1. orthorhombic ordered Ta0.2Nb0.8N [Amm2], +2.25% biaxial strain parallel to (001): PET-OMat-S (machine-learned potential) energy relative to the unstrained cell 24.02 meV/atom, mean in-plane stress, positive in tension 14.75 GPa
2. rhombohedral ordered InP0.8Sb0.2 [R3m], +1% biaxial strain parallel to (11-20): PET-OMat-S (machine-learned potential) energy relative to the unstrained cell 1.881 meV/atom, mean in-plane stress, positive in tension 1.025 GPa
3. Sn2Si3Ge5 [R3m], +2.25% shear strain between [010] and [001]: GFN1-xTB (tight binding) energy relative to the unstrained cell 1.079 meV/atom, shear stress 0.616 GPa
4. WMoS3Se [R3m], +3% biaxial strain in the (0001) plane: rev-vdW-DF2 energy relative to the unstrained cell 25.31 meV/atom, mean in-plane stress, positive in tension 7.133 GPa
5. Mg5AgAuZn5 [Pm], -1.5% biaxial strain in the (010) plane, other dimensions held: PBEsol energy relative to the unstrained cell 3.748 meV/atom, mean in-plane stress, positive in tension -2.121 GPa
6. Sn2GeSi [R3m], +1.2% biaxial strain in the (0001) plane: GFN1-xTB (tight binding) energy relative to the unstrained cell 2.616 meV/atom, mean in-plane stress, positive in tension 1.179 GPa
7. CsAgO [I4/mmm], +2% biaxial strain in the (001) plane, other dimensions held: PET-MAD-S 1.6 (machine-learned potential) energy relative to the unstrained cell 3.578 meV/atom, mean in-plane stress, positive in tension 1.004 GPa
8. B3 AgCl, [110] axis strained uniaxially by +2%: RPBE energy relative to the unstrained cell 0.299 meV/atom, uniaxial stress, positive in tension 0.266 GPa
9. spinel ZnRh2O4, -1% biaxial strain parallel to (001): PBE energy relative to the unstrained cell 1.782 meV/atom, mean in-plane stress, positive in tension -2.326 GPa
10. rhombohedral ordered Hg0.5Zn0.5S0.5Se0.5 [R3m], [0001] axis strained uniaxially by -2.4%: PBE energy relative to the unstrained cell 3.578 meV/atom, uniaxial stress, positive in tension -1.778 GPa
11. monoclinic ordered BiSbSe1.5Te1.5 [Cm], -3% uniaxial deformation along [010], cell otherwise fixed: PBE+D3(BJ) energy relative to the unstrained cell 7.365 meV/atom, uniaxial stress, positive in tension -2.698 GPa
12. TiO2-II [Pbcn], -1.5% uniaxial strain along [001]: PBEsol energy relative to the unstrained cell 1.909 meV/atom, uniaxial stress, positive in tension -3.928 GPa